RPBE run on AgCuS (space group Cmcm), (130) surface (remark: relaxed again to a c axis 6% longer than its try's) finished: hydrogen adsorption energy calculated with the RPBE functional = 0.92 eV
RPBE run on monoclinic Pt3B (space group Cm, no. 8), (001) facet finished: hydrogen adsorption energy calculated with the RPBE functional = -0.18 eV, sulfur adsorption energy calculated with the RPBE functional = -0.66 eV, hydrogen adsorption energy minus sulfur adsorption energy calculated with the RPBE functional = 0.48 eV
RPBE run on orthorhombic La2Rh2InSnGe2 (space group Immm, no. 71), (001) facet finished: hydrogen adsorption energy calculated with the RPBE functional = -0.04 eV, DFT-RPBE CH3 adsorption energy = 0.87 eV, E_ads(H) − E_ads(CH3) (RPBE) = -0.91 eV
RPBE run on monoclinic Pt2PbBi2Sb (space group Pm, no. 6), (001) facet finished: hydrogen adsorption energy calculated with the RPBE functional = -0.15 eV, DFT-RPBE CO adsorption energy = -0.75 eV, E_ads(H) − E_ads(CO) (RPBE) = 0.60 eV
RPBE run on half-Heusler MgPtSb, (111) facet finished: hydrogen adsorption energy calculated with the RPBE functional = -0.32 eV, DFT-RPBE CO adsorption energy = -0.99 eV, E_ads(H) − E_ads(CO) (RPBE) = 0.67 eV
RPBE run on Pd2CuAg5 (space group P4/mmm), (001) surface finished: hydrogen adsorption energy calculated with the RPBE functional = 0.40 eV
RPBE run on FeRuIrP2 (space group P3m1), (0001) surface finished: hydrogen adsorption energy calculated with the RPBE functional = -0.31 eV, sulfur adsorption energy calculated with the RPBE functional = -0.93 eV, hydrogen adsorption energy minus sulfur adsorption energy calculated with the RPBE functional = 0.62 eV
RPBE run on monoclinic Mg2Zr3As5 (space group C2/m, no. 12), (30-1) facet finished: hydrogen adsorption energy calculated with the RPBE functional = 0.58 eV, DFT-RPBE CO adsorption energy = -0.65 eV, E_ads(H) − E_ads(CO) (RPBE) = 1.23 eV
RPBE run on cubic ThRu3C (space group Pm-3m, no. 221), (100) facet finished: hydrogen adsorption energy calculated with the RPBE functional = -0.98 eV
RPBE run on monoclinic Pd2GaAl (space group P2_1, no. 4), (10-1) facet finished: hydrogen adsorption energy calculated with the RPBE functional = -0.06 eV, DFT-RPBE CO adsorption energy = -0.70 eV, E_ads(H) − E_ads(CO) (RPBE) = 0.63 eV
RPBE run on NiAs-type NiBi, (21-30) facet finished: hydrogen adsorption energy calculated with the RPBE functional = -0.35 eV, DFT-RPBE CH3 adsorption energy = 0.87 eV, E_ads(H) − E_ads(CH3) (RPBE) = -1.21 eV
RPBE run on hexagonal Ca3Mg3AlSi2 (space group P-62m, no. 189), (11-21) facet finished: hydrogen adsorption energy calculated with the RPBE functional = -0.68 eV